Simulation summary

## CdPb₄S₃Se₂ [I4mm, No. 107], (110) biaxial strain, ε = +2.25%
HISS results
cell volume per atom: 27.5 Å3/atom

## WOF₃ [Cmcm, No. 63]
optPBE-vdW results
density of electronic states g(E) within roughly 0.4 eV on either side of the Fermi level: 0.593 states/eV per atom

## monoclinic NiP₂, (010) biaxial strain, ε = -1.5%
GAM results
remark: without LO-TO splitting
highest Γ-point phonon frequency: 495 cm-1

## Hg₂Cd₃SeTe₄ [R3m, No. 160], (10-10) biaxial strain, ε = -0.8%
HSE06 results
theoretical band-gap energy: 0.62 eV

## TiMgCu₂S₂Se₂ [Fmm2, No. 42]
HSE06 results
remark: without LO-TO splitting
highest Γ-point phonon frequency: 408 cm-1

## AlAu₄Sc [F-43m, No. 216]
WC results
density of electronic states g(E) within roughly 0.2 eV on either side of the Fermi level: 0.271 states/eV per atom
polycrystalline shear modulus in the Voigt-Reuss-Hill approximation: 33.07 GPa
E_VRH: 91.55 GPa
elastic stiffness constant C11: 156.5 GPa
elastic stiffness constant C12: 119.3 GPa
elastic stiffness constant C44: 48.56 GPa

## ZnCdMgTe₃ [Imm2, No. 44]
PBEsol results
cell volume per atom: 31.7 Å3/atom

## Sn₂SrBaN₄ [I-4, No. 82]
mBEEF results
cell volume per atom: 18.1 Å3/atom

## In₄ScLuS₈ [C2/m, No. 12], (010) biaxial strain, ε = -3%
PBEsol results
cell volume per atom: 22.9 Å3/atom

## BaPb2S3 [P-3m1]
HSE06 results
remark: doubtful
directional harmonic mean hole mass ⟨1/mh*⟩⁻¹: 0.321 mₑ

## Cu₃Cr [Pm-3m, No. 221]
PBEsol results
compression modulus: 149 GPa

## Y4In2O9 [Cm]
LDA results
remark: doubtful
directional harmonic mean hole mass ⟨1/mh*⟩⁻¹: 2.148 mₑ